DFT results

SrRuFeO6 (P-31c), -1.5% biaxial strain in the (0001) plane | PBEsol (remark: doubtful: two programs disagree under PBEsol) | energy relative to the unstrained structure 4.800 meV atom⁻¹
Pd6AuCu (No. 123), under uniaxial strain of -1.2% in the [001] direction | MACE-MPA-0 (machine-learned potential) | energy relative to the unstrained structure 0.497 meV atom⁻¹ | stress along the uniaxial loading direction (positive for tension) -0.838 GPa
Ge7Si (No. 115), (001) in-plane biaxial strain of -1.6% | Tersoff (force field) | energy relative to the unstrained structure 5.635 meV atom⁻¹ | average of the two in-plane principal stresses (tension taken as positive) -2.580 GPa
hexagonal tungstia (No. 191), shear strain of +2.25% between the [1-100] and [0001] directions | r²SCAN | energy relative to the unstrained structure 1.508 meV atom⁻¹ | shear stress 1.431 GPa
3R delafossite YCuO2, (10-10) in-plane biaxial strain of +2.4% | PBEsol | energy relative to the unstrained structure 12.90 meV atom⁻¹ | average of the two in-plane principal stresses (tension taken as positive) 5.900 GPa
NiAgGa4 (No. 123), under uniaxial strain of -1% in the [001] direction | r²SCAN (remark: doubtful) | energy relative to the unstrained structure 0.270 meV atom⁻¹
Cd2HfTiO6 (No. 146), under uniaxial strain of -1.5% in the [0001] direction | PBEsol | energy relative to the unstrained structure 1.339 meV atom⁻¹ | stress along the uniaxial loading direction (positive for tension) -2.184 GPa
LaY2ScP4 (Imma), -2.25% biaxial strain in the (001) plane | r²SCAN | energy relative to the unstrained structure 13.55 meV atom⁻¹ | average of the two in-plane principal stresses (tension taken as positive) -4.277 GPa
Pb5SO8 (P21/c), +1% biaxial strain in the (001) plane | PET-OMAD-S (machine-learned potential) | energy relative to the unstrained structure 0.615 meV atom⁻¹ | average of the two in-plane principal stresses (tension taken as positive) 0.499 GPa
Pd2Si5GeP4 (No. 1), uniaxial ε_[010] = -4.5%, ε_⊥ = 0 | r²SCAN | energy relative to the unstrained structure 27.38 meV atom⁻¹ | stress along the uniaxial loading direction (positive for tension) -11.63 GPa
Ba2Rh2Zn (No. 166), (10-10) in-plane biaxial strain of +1.6% | PBEsol | energy relative to the unstrained structure 2.104 meV atom⁻¹ | average of the two in-plane principal stresses (tension taken as positive) 0.769 GPa
In4GaN5 (No. 82), (001) plane strained biaxially by +2.4%, remaining dimensions unchanged | PBEsol | energy relative to the unstrained structure 15.34 meV atom⁻¹ | average of the two in-plane principal stresses (tension taken as positive) 6.680 GPa